Simulation summary

Within HSE, strontium diazide (space group Fddd) is found to have a volume of 15.2 Å³ per atom. Within r²SCAN, Th2PbC (space group P63/mmc) is found to have a volume of 25.6 Å³ per atom. Within r²SCAN, GeSiO$_4$ (space group P3$_1$21) is found to have a volume of 13.0 Å³ per atom. Within r²SCAN+rVV10, Sn$_6$CsTe$_8$ (space group P$\bar{3}$) is found to have a volume of 35.1 Å³ per atom. Within HSEsol, GaLiGe$_2$Te$_6$ (space group Cc) is found to have a volume of 32.6 Å³ per atom. ZrSr$_4$N$_4$ (space group P$\bar{1}$) was studied in r²SCAN+rVV10, where its volume equals 19.5 Å³ per atom. Within HSE, BeZnGe2Sb4 (space group I-42m) is found to have a volume of 26.8 Å³ per atom. Within r²SCAN+rVV10, La3ScO6 (space group R-3) is found to have a volume of 16.4 Å³ per atom.